{"formula": "Hf2MoIn", "sg": "P4/mmm", "case": "(110) surface, 4.8 Å film", "xc": "r2SCAN meta-GGA", "workfunction [eV]": 4.48}
{"formula": "TaPdZn2", "sg": "P4/mmm", "case": "(110) facet, 4.1-Å-thick slab", "xc": "r2SCAN meta-GGA", "remark": "doubtful: the k-mesh, or the interpolation on it, may be too coarse", "workfunction [eV]": 4.32}